First-principles data

We ran optB88-vdW//rev-vdW-DF2 on IrO adsorbed on Ir(211) (remark: the same calculation in rev-vdW-DF2 missed its lab check) and found that its E$_{form}$ (ref. Ir(s), H$_{2}$O(g), H$_{2}$(g)) is 0.15 eV. We ran HISS on an interstitial O2 molecule in amorphous InGaZnO4 of low density (5.53 g/cm³) (at a site beside a void where it rests at charge 0 as a triplet O2 molecule, with O bonded to no metal, and O bonded to Zn at 2.38 Å) (remark: a learned potential made the glass; not checked against measurements, and a related check on crystals missed; one site in one model) and found that its E$_{CBM}$ - E(0/2-) is 0.77 eV, its E$_{CBM}$ - E(0/1-) is 1.00 eV and its E$_{CBM}$ - E(1-/2-) is 0.54 eV. When P42/nmc ZrO$_{2}$ containing 12.5 cation% Al, 6.25 cation% Ti and compensating vacancies on 3.12% of O sites (stress-free, one quasi-random Zr26Al4Ti2O62 cell) is calculated with GGA-PBEsol (remark: not checked against measurements), the shortest edge length of the pseudo-cubic unit cell is 5.028 Å, the intermediate-length cell edge in the pseudocubic setting is 5.049 Å and the length of the longest pseudocubic cell edge is 5.189 Å. We ran rev-vdW-DF2 on an ordered monolayer of the phosphonic acid C8H19O3P (R-PO(OH)2 → RPO3* + H2, R = octyl) on pristine W(110) (3.54 molecules per nm², 1 per cell) and found that its tail gauche bond count is 0 per cell, its mean number of adsorbate–substrate bonds is 3 per molecule and its average length of the bonds between the molecule's oxygen and surface tungsten is 2.07 Å. We ran LAK on r2SCAN geometries on an In atom (neighbours O at 2.04, 2.11, 2.15, 2.15 and 2.17 Å; nearest metal Zn at 3.12 Å; 2.61 Å from the defect) at an O vacancy (charge +1; the missing O was bonded to 3 In and 1 Ga; nearest metals In at 2.4 Å, In at 2.4 Å, In at 2.6 Å, Ga at 2.9 Å and Zn at 3.1 Å) in amorphous In-Ga-Zn oxide (In:Ga:Zn = 1:2:1) (remark: not checked against measurements; a learned potential made the glass; it may ionize in a larger cell; the isotropic part lacks core polarization; this form is never the stable one in HSE06) and found that its ¹¹⁵In Fermi contact hyperfine coupling is 80.0 MHz, its A$_{min}$(¹¹⁵In) (hyperfine principal value of smallest magnitude) is 79.0 MHz, its ¹¹⁵In hyperfine coupling tensor principal component (intermediate in magnitude) is 80.0 MHz and its largest-magnitude eigenvalue of the In-115 hyperfine matrix is 81.0 MHz. When an F atom (in F5W; bonded to W; F-W 1.92 Å) of the adsorbed product of the step N-H* + WF6 → N-WF5* + HF on β-Si$_{3}$N$_{4}$ (0001) with surface densities of 6.0 nm⁻² for NH$_{2}$ and 6.0 nm⁻² for NH (coverage 0.67 per nm²) is calculated with r2SCAN on r2SCAN+rVV10 geometries (remark: the product may have lower forms), the ground-state Bader charge of F is -0.67 e. When GaMe3-adsorbed clean Ti(0001) slab (coverage 0.84 per nm², intact) is calculated with rev-vdW-DF2 (remark: the program warned about an electronic state; at best metastable, as a reacted form is lower in r2SCAN+rVV10), the shortest C_ads–Ti_surf bond distance is 2.09 Å. We ran RPBE on rescaled rev-vdW-DF2 geometries on Mo_Ru in Ru(10$\bar{1}$0) (site depth 0.7 Å) (remark: the same calculation in rev-vdW-DF2 missed its lab check on pure metals) and found that its E$_{sub}$ (Mo replacing Ru, solid Mo and Ru as references) is -0.42 eV and its segregation energy E$_{seg}$ with respect to the same type of site at a depth of 4.6 Å (negative if this site is favoured) is -0.17 eV. When wurtzite AlN with Lu on 8.33% of the cation sites ((0001) film at +1% biaxial strain, one quasi-random Al44Lu4N48 cell) is calculated with r²SCAN (remark: not checked against measurements), the ε$_{⊥}$(0) relative to c at fixed strain is 8.38 and the c-axis static dielectric constant, strain-clamped is 10.23. When tantalum in an interstitial position in Si (silicon) (in its lowest form at each charge) is calculated with HSE, the principal value of the isotropic elastic dipole tensor, P, for q = +2 and E$_{F}$ = E$_{VBM}$ (positive = expansive) is 7.0 eV. When the reaction O-H* + MoOF4 → O-MoOF3* + HF at a full inhibitor layer of bis(dimethylamino)dimethylsilane (bound by SiMe2(NMe2)2 + H* → SiC4H12N* + C2H7N; 2.1 per nm²) on amorphous SiO$_{2}$ with 4.1 OH per 100 Å² of surface (1.45 nm² cell) is calculated with r2SCAN+rVV10 (remark: not checked against measurements; one patch of a glass that a learned potential made; the slab has a lower form), the ΔE$_{TS}$ (vs. separated reactants) is 0.02 eV, the activation barrier from the adsorbed state is 1.13 eV, the TS energy on the inhibited surface relative to that on the uninhibited surface, each at its best site is 0.61 eV, the adsorbed-product state energy with respect to the isolated reactants is -0.17 eV and the overall reaction energy, separated reactants to separated products is 0.04 eV. We ran HSE on wurtzite-type AlN with zinc substituted on 6.25% and molybdenum on 2.08% of the cation sites (stress-free, one quasi-random Al44Zn3MoN48 cell, single domain) (remark: not checked against measurements) and found that its piezoelectric coefficient e$_{33}$ is 1.51 C/m², its piezoelectric coefficient e$_{31}$ is -0.60 C/m², its piezoelectric coefficient e$_{15}$ is -0.30 C/m² and its e$_{31}$,f is -1.07 C/m². We ran r2SCAN+rVV10 on HNEtMe adsorbed on TiN(111), with a full layer of NH in the places of the next N (coverage 1.08 per nm², intact) (remark: not checked against measurements; an idealized termination) and found that its binding energy to the surface (negative if bound) is -0.48 eV. When a boron–boron defect pair (B$_{\mathrm{Si}}$–B$_{\mathrm{Si}}$) in 4H-silicon carbide (P6$_{3}$mc) (4H polytype, charge 0, on the Si site with 4 C at 1.89 to 1.90 Å) is calculated with r²SCAN (remark: such values missed their lab check), the initial-state C 1s BE shift vs. pristine bulk (one atom, 1.5 Å from defect center) is 1.47 eV, the initial-state C 1s BE shift vs. the perfect crystal (avg. of 2 atoms, 2.1 Å from defect center) is 0.20 eV, the initial-state C 1s BE shift vs. the perfect crystal (avg. of 2 atoms, 2.4 Å from defect center) is -0.07 eV, the initial-state Si 2p BE shift vs. pristine bulk (one atom, 2.4 Å from defect center) is -0.08 eV, the initial-state Si 2p BE shift vs. pristine bulk (one atom, 2.5 Å from defect center) is 0.09 eV and the initial-state C 1s BE shift vs. pristine bulk (one atom, 3.0 Å from defect center) is 0.31 eV. When tricarbonyl(2,3-dimethylbutadiene)ruthenium adsorbed on a full inhibitor layer of butanethiol (bound by BuSH → C4H9S* + ½ H2; 6.1 per nm²) on bare Cu(111) surface (1.48 nm² cell) is calculated with r2SCAN+rVV10, the shortest distance from the molecule's O to an inhibitor's H is 2.55 Å, the precursor Ru height above the top non-hydrogen atom of the undisturbed layer is 4.3 Å and the net Bader charge on the adsorbed molecule is -0.01 e. We ran r2SCAN on HSE06 geometries on a carbon–carbon defect pair (C$_{\mathrm{N}}$–C$_{\mathrm{N}}$) in sinoite (disilicon dinitride oxide) (charge +1, spin 1/2, about C1 symmetry, nucleus: Si with 1 O at 1.62 Å, 2 N at 1.71 to 1.72 Å and 1 C at 1.83 Å, 1.83 Å from the atom with the most spin) (remark: this charge is never the stable one; the isotropic part lacks core polarization) and found that its A$_{iso}$(²⁹Si) is 26.6 MHz and its anisotropic ²⁹Si hyperfine constant b (A∥ = a + 2b) is -1.03 MHz. We ran r²SCAN on GaAs:Zn (F-43m, N_Zn = 6.9×10²⁰ cm⁻³, 3.12% of Ga sites) (periodic array of neutral dopants, at the undoped r2SCAN lattice, no spin-orbit coupling) (remark: the same calculation in HSE06 missed its lab check) and found that its optical band gap widening is 0.397 eV, its hole effective mass from the plasma frequency is 0.412 m_0 and its intraband plasma frequency is 1.52 eV. We ran HSE on a vacancy of Ga in zinc-blende GaAs (F-43m) (charge 0, spin 3/2, about C3v symmetry) and found that its N↑ − N↓ summed over all As atoms is 2.61 electrons and its N↑ − N↓ summed over all Ga atoms is 0.39 electrons. We ran HSE06-D3(BJ)//r2SCAN+rVV10 on the reaction Hf(NMe2)4 → Hf(NMe2)3* + NMe2* (Hf(NMe2)4 = tetrakis(dimethylamido)hafnium) on amorphous HfO2 with 6.7 OH per nm² (1.19 nm² cell) (remark: r2SCAN+rVV10 missed its lab check on barriers; one patch of a glass that a learned potential made) and found that its ΔE$_{TS}$ (vs. separated reactants) is -2.24 eV. When an In atom (bonded to 5 O; 3.22 Å from the defect) at an O vacancy (charge 0; the missing O was bonded to 2 In and 2 Zn; nearest metals Zn at 1.7 Å, In at 2.0 Å, Zn at 2.3 Å, In at 2.5 Å and In at 3.2 Å) in amorphous In-Ga-Zn oxide (In:Ga:Zn = 3:1:2) is calculated with HSE06 on r2SCAN geometries (remark: such values missed their lab check, which had only other elements; a learned potential made the glass; it may ionize in a larger cell), the ¹¹⁵In quadrupolar coupling constant C_Q is -325 MHz. When the gas-phase dissociation NiCl2(thf) → NiCl(thf) + Cl (thf: tetrahydrofuran) is calculated with r2SCAN-D4//ωB97X-D3(BJ) (remark: not checked against measurements), the ΔE$_{diss}$(0 K) is 3.61 eV. We ran HSE06-D3(BJ)//r2SCAN+rVV10 on gaseous AlI3 (remark: only r2SCAN+rVV10 has a lab check's verdict) and found that its energy change on forming the dimer from two monomers, per dimer is -1.30 eV. When wurtzite GaN with As on 8.33% of the anion sites (stress-free, Ga48N44As4 cell) is calculated with r2SCAN+rVV10 (remark: not checked against measurements), the ε$_{⊥}$(0) relative to c at fixed strain is 10.44 and the c-axis static dielectric constant, strain-clamped is 12.04. When OH⁻ attack on the germanium model cluster Ge(GeH$_{3}$)(OH)$_{2}$-H in water with cleavage of the Ge–H bond (3 further explicit waters, etchant at 1 mol/L, an alternative to the lowest path found, associative path) is calculated with LC-ωPBE-D3(BJ)/SMD//B3LYP-D4 (remark: this method missed its lab check; ωB97M-V's barriers for Ge and SiGe are far above those from measured etch rates), the free energy of activation ΔG$_{act}$ (25 °C, max. rise from reactants or any prior minimum) is 110.5 kJ/mol.